formula; space group; system; method; result
PtNi3; No. 123; (1 1 0) facet, 7.4 Å thick layer; DFT-PBEsol; calculated bandgap 0.00 eV
SbI3Cl7F; P1; -; PBE+D3(BJ); average F nearest-neighbor distance 1.928 angstrom